Computed values

dissociative electron capture by gaseous SiCl3(NSi2H6) to give SiCl2(NSi2H6) + Cl⁻ | r2SCAN-D4//ωB97X-D3(BJ) (remark: not checked against measurements) | minimum energy thermochemically required for the reaction at 0 K: 1.06 eV
reaction CClBrI2(g) + e⁻ → CBrI2⁺(g) + Cl(g) + 2e⁻ | PBE0-D3(BJ)//ωB97X-D3(BJ) | minimum energy thermochemically required for the reaction at 0 K: 10.33 eV
gas-phase ion-pair formation e⁻ + WF5(NEt2) → WF4(NEt2)⁺ + F⁻ + e⁻ | ωB97M-V//ωB97X-D3(BJ) (remark: not checked against measurements) | minimum energy thermochemically required for the reaction at 0 K: 8.71 eV
dissociative electron capture by gaseous SF5Cl to give SF4Cl + F⁻ | CCSD(T)//ωB97X-D3(BJ) (remark: not checked against measurements) | minimum energy thermochemically required for the reaction at 0 K: 0.68 eV
reaction FeBr2(CO)2(g) + e⁻ → FeBr(CO)2⁺(g) + Br(g) + 2e⁻ | r2SCAN-D4//ωB97X-D3(BJ) (remark: not checked against measurements) | minimum energy thermochemically required for the reaction at 0 K: 10.77 eV
CoOBr⁻ formation by electron attachment to gas-phase CoOBr2 with loss of a neutral bromine atom | CCSD(T)//ωB97X-D3(BJ) (remark: not checked against measurements; some of this molecule's thresholds have a large triples correction) | minimum energy thermochemically required for the reaction at 0 K: -1.46 eV
the gas-phase dissociative ionization e⁻ + AcOtBu → (CH3)3COCO⁺ (as loosely held pieces) + CH3 + 2 e⁻, parent molecule: tert-butyl acetate | PBE0-D3(BJ)//ωB97X-D3(BJ) | minimum energy thermochemically required for the reaction at 0 K: 9.54 eV
dissociative electron ionisation of an isolated CuS molecule (products: Cu, S⁺, 2 e⁻) | r2SCAN-D4//ωB97X-D3(BJ) (remark: not checked against measurements) | minimum energy thermochemically required for the reaction at 0 K: 13.55 eV
gas-phase dissociative ionization e⁻ + InMe2(OH2) → InMe2⁺ + H2O + 2 e⁻ | r2SCAN-D4//ωB97X-D3(BJ) (remark: not checked against measurements) | minimum energy thermochemically required for the reaction at 0 K: 6.22 eV
gas-phase ion-pair formation e⁻ + AlHEt → AlEt⁺ + H⁻ + e⁻ | PBE0-D3(BJ)//ωB97X-D3(BJ) (remark: not checked against measurements) | minimum energy thermochemically required for the reaction at 0 K: 8.80 eV
gas-phase dissociative ionization e⁻ + RuCpEt(CO)2 → RuCp(CO)2 + C2H5⁺ + 2 e⁻ | B2GP-PLYP-D3(BJ)//ωB97X-D3(BJ) (remark: not checked against measurements) | minimum energy thermochemically required for the reaction at 0 K: 10.44 eV
gas-phase dissociative electron attachment e⁻ + Mo(MeCp)(CO)(NO) → Mo(MeCp)(CO) + NO⁻ | B2GP-PLYP-D3(BJ)//ωB97X-D3(BJ) (remark: not checked against measurements; a ground state's spin is unsure; spin-contaminated) | minimum energy thermochemically required for the reaction at 0 K: 3.87 eV
gas-phase ion-pair formation e⁻ + BBr3(py) → BBr3⁻ + pyridine⁺ + e⁻, py: pyridine | r2SCAN-D4//ωB97X-D3(BJ) (remark: not checked against measurements) | minimum energy thermochemically required for the reaction at 0 K: 8.98 eV
the gas-phase dissociative electron attachment e⁻ + HO2 → O2⁻ + H, parent molecule: hydroperoxyl radical | B2GP-PLYP-D3(BJ)//ωB97X-D3(BJ) (remark: not checked against measurements) | minimum energy thermochemically required for the reaction at 0 K: 1.53 eV
dissociative (e,2e) reaction of gas-phase CF3CH2 leading to neutral CF3CH and the H⁺ ion, parent molecule: 2,2,2-trifluoroethyl radical | CCSD(T)//ωB97X-D3(BJ) (remark: not checked against measurements) | minimum energy thermochemically required for the reaction at 0 K: 18.38 eV
reaction SiF2BrI(g) + e⁻ → SiF2Br⁺(g) + I(g) + 2e⁻ | r2SCAN-D4//ωB97X-D3(BJ) (remark: not checked against measurements) | minimum energy thermochemically required for the reaction at 0 K: 11.67 eV
gas-phase dissociative electron attachment e⁻ + MoO(NMe2) → MoO + NMe2⁻ | CCSD(T)//ωB97X-D3(BJ) (remark: not checked against measurements; some of this molecule's thresholds have a large triples correction) | minimum energy thermochemically required for the reaction at 0 K: 3.22 eV
gas-phase dissociative electron attachment e⁻ + BMe3(OH2) → BMe2(OH2) + CH3⁻ | B2GP-PLYP-D3(BJ)//ωB97X-D3(BJ) (remark: not checked against measurements) | minimum energy thermochemically required for the reaction at 0 K: 4.24 eV
reaction SiF(OH)3(g) + e⁻ → Si(OH)3⁺(g) + F(g) + 2e⁻ | CCSD(T)//ωB97X-D3(BJ) (remark: not checked against measurements) | minimum energy thermochemically required for the reaction at 0 K: 13.80 eV
dissociative electron capture by gaseous SnHI2 to give SnI2 + H⁻ | PBE0-D3(BJ)//ωB97X-D3(BJ) (remark: not checked against measurements) | minimum energy thermochemically required for the reaction at 0 K: 0.61 eV
FeF2⁻ formation by electron attachment to gas-phase FeOF2 with loss of a neutral oxygen atom | B2GP-PLYP-D3(BJ)//ωB97X-D3(BJ) (remark: not checked against measurements; the double hybrid and the other functionals disagree; spin-contaminated; an electronic state is unsure) | minimum energy thermochemically required for the reaction at 0 K: -0.35 eV
the gas-phase dissociative ionization e⁻ + SiEt2Cl → SiEt2⁺ + Cl + 2 e⁻ | B2GP-PLYP-D3(BJ)//ωB97X-D3(BJ) (remark: not checked against measurements) | minimum energy thermochemically required for the reaction at 0 K: 11.30 eV
reaction SiCl2BrI(g) + e⁻ → SiCl2Br⁺(g) + I(g) + 2e⁻ | CCSD(T)//ωB97X-D3(BJ) (remark: not checked against measurements) | minimum energy thermochemically required for the reaction at 0 K: 10.75 eV
the gas-phase dissociative ionization e⁻ + Ru(CO)3(NMe3) → Ru(CO)2(NMe3) + CO⁺ + 2 e⁻ | ωB97M-V//ωB97X-D3(BJ) (remark: not checked against measurements) | minimum energy thermochemically required for the reaction at 0 K: 15.75 eV